Formula & System & Theory & Remark & ⟨d⟩ of the stretching bonds [Å] & Cartesian force constant of the bonded pair projected onto the bond axis [eV/Å²] & Relative contribution of the named vibration to the band [%] \\
\hline
SiO₂ (amorphous, surface OH: 4.1 nm⁻²) & band of the symmetric Si-O stretch of O bonded to C and Si (mixed with the Si-C stretch of CH2 bonded to C and Si; one mode per cell) at the reacting site after the step O-H* + Si(nPr)(OMe)3 → O-Si(nPr)(OMe)2* + MeOH, 1.5 nm² surface cell & r2SCAN+rVV10 & one small patch, and a learned potential made the glass; the product may have lower forms & 1.639 & 23.7 & 32 \\